{"formula": "W5S6Se4", "sg": "Cm", "case": "-2.4% biaxial strain in the (001) plane, other dimensions held", "xc": "r2SCAN+D3(BJ)", "mean distance to the nearest neighbour [Å]": 2.424, "shortest distance from W to its first shell of neighbours [Å]": 2.390, "longest distance from W to its first shell of neighbours [Å]": 2.531}